Ta3B4 (Immm), (121) surface by DFT-r2SCAN -> work function 4.40 eV
cubic BiO₃Rb (Pm3̄m), (1 1 0) slab by DFT-r2SCAN -> work function 6.73 eV